{"compound": "gaseous FeH(CO)2", "system": "name: dicarbonylhydridoiron", "method": "r²SCAN-D4//ωB97X-D3(BJ)", "remark": "not checked against measurements; a ground state's spin is unsure; a structure keeps a stray imaginary mode", "ionization energy (adiabatic) [eV]": 7.54}
{"compound": "gaseous HfCl2(OPh)", "system": "name: dichloro(phenoxo)hafnium", "method": "ωB97M-V//ωB97X-D3(BJ)", "remark": "not checked against measurements", "ionization energy (adiabatic) [eV]": 7.14}
{"compound": "gaseous COF2", "system": "name: carbonyl fluoride", "method": "r²SCAN-D4//ωB97X-D3(BJ)", "ionization energy (adiabatic) [eV]": 12.63}
{"compound": "gaseous GaCl(NEt2)", "system": "name: chloro(diethylamido)gallium", "method": "ωB97M-V//ωB97X-D3(BJ)", "remark": "not checked against measurements; the ion is at best metastable", "ionization energy (adiabatic) [eV]": 6.68}
{"compound": "gaseous TiCl2Br", "system": "name: bromodichlorotitanium", "method": "r²SCAN-D4//ωB97X-D3(BJ)", "remark": "not checked against measurements", "ionization energy (adiabatic) [eV]": 8.56, "electron affinity (vertical) [eV]": 1.56, "adiabatic electron affinity [eV]": 1.92, "vertical photodetachment energy of the anion [eV]": 2.35}
{"compound": "gaseous CoOI2", "system": "name: diiodooxocobalt", "method": "ωB97M-V//ωB97X-D3(BJ)", "remark": "not checked against measurements; a ground state's spin is unsure", "AIE (cation rearranges) [eV]": 8.20, "adiabatic electron affinity [eV]": 4.62}
{"compound": "gaseous Ge(allyl)Me2", "system": "name: (allyl)dimethylgermanium", "method": "ωB97M-V//ωB97X-D3(BJ)", "remark": "not checked against measurements", "ionization energy (adiabatic) [eV]": 6.01}
{"compound": "gaseous SF5Cl", "system": "name: chloropentafluorosulfur", "method": "ωB97M-V//ωB97X-D3(BJ)", "ionization energy (adiabatic) [eV]": 11.84, "adiabatic electron affinity [eV]": 2.65}
{"compound": "gaseous CdCl2", "system": "name: cadmium dichloride", "method": "ωB97M-V//ωB97X-D3(BJ)", "remark": "not checked against measurements", "ionization energy (adiabatic) [eV]": 11.35, "electron affinity (vertical) [eV]": 0.47, "adiabatic electron affinity [eV]": 1.49, "vertical photodetachment energy of the anion [eV]": 2.57}
{"compound": "gaseous AlMe2(thf)", "system": "name: dimethyl(tetrahydrofuran)aluminium", "method": "ωB97M-V//ωB97X-D3(BJ)", "remark": "not checked against measurements", "ionization energy (adiabatic) [eV]": 4.31}
{"compound": "gaseous Si(GeH3)Cl3", "system": "name: trichloro(germyl)silane", "method": "CCSD(T)//ωB97X-D3(BJ)", "remark": "not checked against measurements", "ionization energy (adiabatic) [eV]": 9.66, "adiabatic electron affinity [eV]": 0.55, "vertical photodetachment energy of the anion [eV]": 2.73}
{"compound": "gaseous CF3CF2CH3", "system": "name: 1,1,1,2,2-pentafluoropropane", "method": "r²SCAN-D4//ωB97X-D3(BJ)", "ionization energy (adiabatic) [eV]": 10.97}
{"compound": "gaseous BH2(thf)", "system": "name: dihydrido(tetrahydrofuran)boron", "method": "ωB97M-V//ωB97X-D3(BJ)", "remark": "not checked against measurements", "ionization energy (adiabatic) [eV]": 4.57}
{"compound": "gaseous c-C4H2F6", "system": "name: 1,1,2,2,3,3-hexafluorocyclobutane", "method": "ωB97M-V//ωB97X-D3(BJ)", "remark": "not checked against measurements", "AIE (cation rearranges) [eV]": 10.72}
{"compound": "gaseous GeO", "system": "name: germanium monoxide", "method": "ωB97M-V//ωB97X-D3(BJ)", "remark": "not checked against measurements; unsure, as CCSD(T) disagrees", "ionization energy (adiabatic) [eV]": 10.70}
{"compound": "gaseous GaMe2(NCMe)", "system": "name: (acetonitrile)dimethylgallium", "method": "ωB97M-V//ωB97X-D3(BJ)", "remark": "not checked against measurements", "ionization energy (adiabatic) [eV]": 4.62}